DFT-PBEsol run on TiNiGe (P31m), neutral Ge monovacancy (VGe) (next to 3 Ni and 6 Ti), 27-atom cell finished: DOS within ~0.4 eV of EF = 0.829 states/eV per atom
rVV10 run on PbAt2 (C2/m), Br substituting for At, 1 in 24 finished: substitution energy = -0.67 eV